Calculated properties

r²SCAN+rVV10 gives a vacuum-separated ZrO$_2$ (111) slab containing 5 cation planes and constructed from the non-centrosymmetric orthorhombic structure (space group Pca2_1) (polar axis [001], replacements of 3 O by 2 N, 1 per side per 46 Å² cell) (remark: not checked against measurements) a mid-film polar off-centering as a proportion of bulk, measured along the bulk off-centering direction of 59 %, a magnitude of the in-plane relative cation–anion displacement in the middle of the slab of 0.176 angstrom and a polar displacement Δz (cation minus anion) in the central layers of the slab, toward the positive surface of 0.055 angstrom.
r²SCAN+rVV10 predicts that a free-standing (011) film of 8 cation layers cut from polar orthorhombic (Pca21) HfO2 (polar axis c, 1×2 cell, with 3 × (OH⁻ added on the positive face and H⁺ added on the negative face) per 74 Å² cell) (remark: not checked against measurements; it may have no barrier to the lower form; only metastable) has a mid-film polar off-centering as a proportion of bulk, measured along the bulk off-centering direction of 141 % and a magnitude of the in-plane relative cation–anion displacement in the middle of the slab of 0.273 angstrom.